Calculated properties

triclinic BaSr11Co6Si12O42 (P1, triclinic)
functional: r2SCAN+U
highest magnetic moment on any atom: 2.51 Bohr magnetons
Js: 0.00 T
energy change from FM to the most stable non-FM ordering: -3 meV per magnetic atom

CeCu2Sn2 (P4/nmm)
functional: r2SCAN meta-GGA
highest magnetic moment on any atom: 1.03 Bohr magnetons
Js: 0.00 T
magnitude of the spin polarisation P at the Fermi energy: 0.00 %
energy change from FM to the most stable non-FM ordering: -5 meV per magnetic atom

triclinic Nd8Cr7OsO24 (P-1, triclinic)
functional: r2SCAN+U
remark: 4f moments left out
highest magnetic moment on any atom: 2.39 Bohr magnetons
Js: 0.05 T
energy change from FM to the most stable non-FM ordering: -37.7 meV per magnetic atom

rhombohedral Ho3Fe2Ni7 (R-3m, rhombohedral)
functional: r2SCAN meta-GGA
remark: 4f moments left out; the magnetic order is undecided
highest magnetic moment on any atom: 2.89 Bohr magnetons
Js: 0.00 T
magnitude of the spin polarisation P at the Fermi energy: 0.00 %
energy change from FM to the most stable non-FM ordering: -3 meV per magnetic atom

cubic Mn6Ga2N (Fm-3m, cubic)
functional: r2SCAN meta-GGA
highest magnetic moment on any atom: 3.14 Bohr magnetons
Js: 0.00 T
magnitude of the spin polarisation P at the Fermi energy: 0.00 %
energy change from FM to the most stable non-FM ordering: -126 meV per magnetic atom

cubic Ti3Ta (Fm-3m, cubic)
functional: r2SCAN meta-GGA
highest magnetic moment on any atom: 0.98 Bohr magnetons
Js: 0.23 T
magnitude of the spin polarisation P at the Fermi energy: 13 %

monoclinic La6Au2N (P2_1/c, monoclinic)
functional: r2SCAN meta-GGA
remark: the magnetic order is undecided
highest magnetic moment on any atom: 0.04 Bohr magnetons
Js: 0.03 T
magnitude of the spin polarisation P at the Fermi energy: 3 %

orthorhombic PrFe2GeC (Cmcm, orthorhombic)
functional: r2SCAN meta-GGA
remark: 4f moments left out
highest magnetic moment on any atom: 2.25 Bohr magnetons
Js: 0.00 T
magnitude of the spin polarisation P at the Fermi energy: 0.00 %
energy change from FM to the most stable non-FM ordering: -172 meV per magnetic atom

tetragonal CeGa2Al2 (I4/mmm, tetragonal)
functional: r2SCAN meta-GGA
remark: the magnetic order is undecided
highest magnetic moment on any atom: 1.04 Bohr magnetons
Js: 0.14 T
magnitude of the spin polarisation P at the Fermi energy: 6 %
energy change from FM to the most stable non-FM ordering: 2 meV per magnetic atom
measured: ordered moment = 1.18 μB (ThCr2Si2 type, for Ce, neutron diffraction)

tetragonal Mn12Ge4N3 (P4/m, tetragonal)
functional: r2SCAN meta-GGA
remark: the magnetic order is undecided
highest magnetic moment on any atom: 3.48 Bohr magnetons
Js: 0.00 T
magnitude of the spin polarisation P at the Fermi energy: 0.00 %
energy change from FM to the most stable non-FM ordering: -177 meV per magnetic atom

triclinic TlPdF6 (P-1, triclinic)
functional: r2SCAN+rVV10
highest magnetic moment on any atom: 0.60 Bohr magnetons
Js: 0.00 T
energy change from FM to the most stable non-FM ordering: -3 meV per magnetic atom

RhPd7 (R-3m)
functional: r2SCAN meta-GGA
highest magnetic moment on any atom: 1.30 Bohr magnetons
Js: 0.42 T
magnitude of the spin polarisation P at the Fermi energy: 58 %
energy change from FM to the most stable non-FM ordering: 27 meV per magnetic atom

rhombohedral CuNi3O6 (R3, rhombohedral)
functional: r2SCAN meta-GGA
highest magnetic moment on any atom: 1.33 Bohr magnetons
Js: 0.13 T
magnitude of the spin polarisation P at the Fermi energy: 100 %
energy change from FM to the most stable non-FM ordering: -24 meV per magnetic atom

orthorhombic TiMnB3 (Cmcm, orthorhombic)
functional: r2SCAN meta-GGA
highest magnetic moment on any atom: 2.36 Bohr magnetons
Js: 0.00 T
magnitude of the spin polarisation P at the Fermi energy: 0.00 %
energy change from FM to the most stable non-FM ordering: -6 meV per magnetic atom

perovskite-type LuRh3B
functional: r2SCAN meta-GGA
remark: the magnetic order is undecided
highest magnetic moment on any atom: 0.15 Bohr magnetons
Js: 0.07 T
magnitude of the spin polarisation P at the Fermi energy: 7 %
energy change from FM to the most stable non-FM ordering: 2 meV per magnetic atom

cubic Co3AgN (Pm-3m, cubic)
functional: r2SCAN meta-GGA
highest magnetic moment on any atom: 1.63 Bohr magnetons
Js: 1.06 T
magnitude of the spin polarisation P at the Fermi energy: 64 %
energy change from FM to the most stable non-FM ordering: 78 meV per magnetic atom

Fe3GaSn2 (P6/mmm)
functional: r2SCAN meta-GGA
highest magnetic moment on any atom: 2.47 Bohr magnetons
Js: 0.00 T
magnitude of the spin polarisation P at the Fermi energy: 0.00 %
energy change from FM to the most stable non-FM ordering: -15 meV per magnetic atom

Ho6CoTe2 (Amm2)
functional: r2SCAN meta-GGA
remark: 4f moments left out
highest magnetic moment on any atom: 1.01 Bohr magnetons
Js: 0.00 T
magnitude of the spin polarisation P at the Fermi energy: 0.00 %
energy change from FM to the most stable non-FM ordering: -5 meV per magnetic atom

trigonal Be35WSe36 (P3m1, trigonal)
functional: r2SCAN meta-GGA
highest magnetic moment on any atom: 2.00 Bohr magnetons
Js: 0.04 T

monoclinic Ni15FeSi8O32 (C2/m, monoclinic)
functional: HSE06 hybrid DFT
remark: the magnetic order is undecided
highest magnetic moment on any atom: 3.47 Bohr magnetons
Js: 0.04 T
energy change from FM to the most stable non-FM ordering: -1 meV per magnetic atom

cubic Ti3GaO (Pm-3m, cubic)
functional: r2SCAN meta-GGA
highest magnetic moment on any atom: 0.56 Bohr magnetons
Js: 0.47 T
magnitude of the spin polarisation P at the Fermi energy: 21 %
energy change from FM to the most stable non-FM ordering: 7 meV per magnetic atom

rhombohedral Ni5Cu3 (R-3m, rhombohedral)
functional: r2SCAN meta-GGA
highest magnetic moment on any atom: 0.63 Bohr magnetons
Js: 0.36 T
magnitude of the spin polarisation P at the Fermi energy: 62 %
energy change from FM to the most stable non-FM ordering: 20 meV per magnetic atom

monoclinic GdFe3Al9 (C2/m, monoclinic)
functional: r2SCAN meta-GGA
highest magnetic moment on any atom: 7.19 Bohr magnetons
Js: 0.13 T
magnitude of the spin polarisation P at the Fermi energy: 18 %
energy change from FM to the most stable non-FM ordering: -21 meV per magnetic atom

UFeZn2 (P21/m)
functional: r2SCAN meta-GGA
highest magnetic moment on any atom: 1.06 Bohr magnetons
Js: 0.00 T
magnitude of the spin polarisation P at the Fermi energy: 0.00 %